Calculated properties

Compound; Space group; Case; Method; Remark; Result
amorphous Ga-Zn-O with Ga:Zn = 5:1; -; "O atom (bonded to 2 Ga and 1 Zn; 3.10 Å from the defect) at an O vacancy (charge 0; the missing O was bonded to 3 Ga; nearest metals Ga at 1.5 Å, Ga at 1.6 Å, Ga at 2.8 Å, Ga at 3.1 Å and Ga at 3.7 Å)"; r2SCAN; "not checked against measurements; a learned potential made the glass; with the core hole its sign may differ"; "O 1s binding energy shift in the initial-state approximation, relative to the O mean in the pristine film -0.09 eV; O 1s binding energy shift without final-state effects, relative to the same atom in the absence of the defect 0.00 eV"
m-zirconia; -; Os dopant on a Zr site (Os_Zr), charge +3, spin 1/2, about C1 symmetry, nucleus: O with 1 Os at 2.11 Å, 3 Zr at 2.22 to 2.35 Å and 2 O at 2.34 to 2.39 Å, 2.11 Å from the atom with the most spin; DD-PBE0 on HSE06 geometries; -; "¹⁷O A_iso 1.82 MHz; electron–nuclear dipolar coupling constant T for ¹⁷O (A∥ = A_iso + 2T) 3.11 MHz; ¹⁷O NQCC -6.34 MHz; Voronoi spin population of the atom -0.003 electrons"
a-In–Ga–Zn–O with cation ratio In:Ga:Zn = 1:3:6; -; "Zn atom (bonded to 4 O; to 5 O without the defect; 2.63 Å from the defect) at interstitial H (charge -1; as a hydroxyl; nearest metals Zn at 2.3 Å, Zn at 2.3 Å, Zn at 2.6 Å, Zn at 2.7 Å and In at 2.8 Å)"; LAK on r2SCAN geometries; "such values missed their lab check; a learned potential made the glass; metals trap two of the electrons, and in HSE06 such forms are almost never as stable as charge +1"; ⁶⁷Zn quadrupolar coupling constant C_Q 20.6 MHz
HCOO on Ru(10-15) with 0.6 p-cymene nm⁻² preadsorbed; -; 1.69 nm² cell, cymene: p-cymene; r2SCAN+rVV10//rev-vdW-DF2; "the same calculation in rev-vdW-DF2 missed its lab check on clean surfaces; the search may have missed a lower arrangement of the layer; the clean surface's cell may differ in width"; change in adsorption energy relative to the clean surface (positive = weaker binding) 0.09 eV
silicon; P6₃/mmc; hexagonal-diamond structure, in shear on (0001) along [1-100], other stresses relaxed; r2SCAN; this method missed its lab check; "theoretical strength in shear τth (first local maximum of the Cauchy stress) 10.3 GPa; ratio of ideal shear strength to shear modulus 0.190"
one S atom on free-standing monolayer 1H-WS2 with two S vacancies, one in each face and as close as they can be; -; -; HSE06-D3(BJ) on r2SCAN+rVV10 geometries; "r2SCAN+rVV10 missed the one such barrier measured; bonds of the sheet break open; only between two bound sites, not for getting free; assumes that the spin changes freely; leaving the opening costs more; changing places with one of the sheet's atoms may be far easier; partly strain, at r2SCAN+rVV10's lattice constant"; activation barrier for migration from the landing site through the 2D layer 3.16 eV
gas-phase dissociative electron attachment e⁻ + Ir(iPr-amd)(C2H4) → Ir(C2H4)⁻ + iPr-amd; -; iPr-amd: N,N'-diisopropylacetamidinato; B2GP-PLYP-D3(BJ)//ωB97X-D3(BJ); "not checked against measurements; a ground state's spin is unsure"; minimum energy thermochemically required for the reaction at 0 K 3.52 eV
zinc-blende InP; F-43m; P on In's site, net spin 1 μB at charge +1 and 0 μB at charge 0, in a metastable form at charge 0; HISS + one-dimensional multiphonon theory with HSE06 coupling; "from an extrapolated curve; such values missed their lab check badly, and real capture can be far faster"; σn(T = 300 K) for direct multiphonon capture of an electron at a defect of charge +1 2.3e-13 cm²
an O vacancy with added Se near the interface of amorphous Al2O3 on amorphous InGaZnO4; -; 0.2 Å into the amorphous InGaZnO4 from interface 1; HISS; "one site in one model; a lower structure may be missing; the passivant doesn't stay bonded at the defect; includes a wider rearrangement of the stack; an unsure charge correction; its depth differs with its charge; not checked against measurements"; binding energy Eb referenced to an isolated Se atom, positive for a bound state, for the Fermi level at the valence band maximum of amorphous InGaZnO₄ 9.89 eV
bare C54-TiSi2(001); -; F atom (bonded to Ti of the surface) of reacted CF2 (split into CF (on Si and Ti) and F (on Ti)), coverage 0.64 per nm²; r2SCAN ΔSCF on r2SCAN+rVV10 geometries; "not checked against measurements; the thin slab distorts; the surface is metastable, as it has a lower form; other products may be lower"; "BE(F 1s) + Φ(adsorbate-free surface) − BE(F 1s, F bonded to C in CF₂ gas) -7.95 eV; F 1s BE shift, initial-state part (adsorbate-free surface WF added, reference: F bonded to C in gas-phase CF₂) -3.87 eV; F 1s BE shift due to final-state effects, referenced to F bound to C in CF₂ vapor (WF of the adsorbate-free surface added to the BE) -4.08 eV"
amorphous In-Zn-O with In:Zn = 1:5; -; "In atom (bonded to 5 O; to 4 O without the defect; 3.72 Å from the defect) at an O vacancy holding one H (charge -1; as H on metal; the missing O was bonded to 2 In and 2 Zn; nearest metals Zn at 1.8 Å, In at 2.3 Å, In at 2.4 Å, Zn at 2.7 Å and Zn at 3.6 Å)"; r2SCAN; "such values missed their lab check, which had only other elements; a learned potential made the glass; it may ionize in a larger cell; metals trap two of the electrons, and in HSE06 such forms are almost never as stable as charge +1"; "C_Q (e²qQ/h) of ¹¹⁵In -231 MHz; quadrupolar asymmetry parameter ηQ 0.39"
alpha-quartz SiO2; P3221; Ag on Si's site, net spin 0 μB at charge -1 and 1 μB at charge -2; r2SCAN; this method missed its lab check; "double acceptor level (-1/-2) above Ev 3.83 eV; double acceptor level (-1/-2) below Ec 2.78 eV"
hydroxylated α-Al₂O₃(0001) with 15.3 bridging OH per nm²; -; "reaction O-H* + O-Zr(NEtMe)3* → (O)2Zr(NEtMe)2* + HNEtMe (later ligand exchange; following O-H* + Zr(NEtMe)4 → O-Zr(NEtMe)3* + HNEtMe; the grafted Zr is bonded to one O and two OH of the surface), periodic cell with a 1.37 nm² cross section"; HSE06-D3(BJ)//r2SCAN+rVV10; r2SCAN+rVV10 missed its lab check on barriers; "Ea 0.05 eV; reverse energy barrier from the product state before desorption 0.28 eV"
reaction Mo(CH2CHCH2)Cp(CO)2* → MoCp(CO)2* + CH2CHCH2* on Mo(321) precovered with 6.6 CO per nm²; -; simulation cell of 1.67 nm² in the surface plane; harmonic transition-state theory on r2SCAN+rVV10//rev-vdW-DF2; "the same calculation in rev-vdW-DF2 missed its lab check on clean surfaces' barriers; an adsorbate's ring lies on the surface, and has nearly left its metal; the barrier may be far too high, as the path may not begin at the reactant's lowest pose; the saddle is mainly another motion than the bond's breaking; may be too fast, as any rise to the separated fragments isn't counted"; "log10 of the forward rate constant in s⁻¹ at 200 °C 7.1; log10 of the forward rate constant in s⁻¹ at 300 °C 8.2; log10 of the forward rate constant in s⁻¹ at 400 °C 9.0"
dangling orbital on indium coordinated by two As and one O in the vicinity of the interface that HfO₂ forms with the In-terminated (001) surface of InAs; -; 0.3 Å into the InAs from interface 1, the upper cation-terminated (001) face of InAs against HfO2, total charge 0, reaction: In• + NH3 → In-NH2 + H; r2SCAN + transition-state theory with a kT/h prefactor; "one path at one site in one model; the released atom ends up bonded, not free; not checked against measurements"; "common logarithm of the zero-point-corrected back-reaction rate in s⁻¹ at 125 °C 2.5; common logarithm of the zero-point-corrected back-reaction rate in s⁻¹ at 400 °C 7.0"
near-interface V_O in a HfO₂/SiO₂/Si(110) heterostructure; -; 4.8 Å into the amorphous HfO2 from interface 2, the first interface of SiO2 with HfO2, total charge +1, reaction: H in the O vacancy → the vacancy + H on a nearby anion; r2SCAN + transition-state theory with a kT/h prefactor; "one path at one site in one model; not checked against measurements"; "log₁₀ of the forward reaction rate (s⁻¹) including zero-point energy at 125 °C -22.8; log₁₀ of the forward reaction rate (s⁻¹) including zero-point energy at 400 °C -8.0"